Calculations on the reaction Si-H + CH3OH → Si-OCH3 + H2 of one molecule with one Si-H bond in a-SiC:H with 42 at.% H (modeled as Si40C44H60) (at one 1.49 Å bond picked for a low transition state, with the attacked Si bonded to 1 H and 3 C, and the leaving H to 1 Si, with the molecule beside it, before it reacts) with r2SCAN+rVV10 (remark: the glass is a bond-switching model) yield a distance from the attacked Si to the leaving H of 1.50 Å, a distance from the attacked Si to the molecule's O of 3.63 Å, a distance from the molecule's O to the transferred H of 0.97 Å and a distance from the leaving H to the transferred H of 2.09 Å.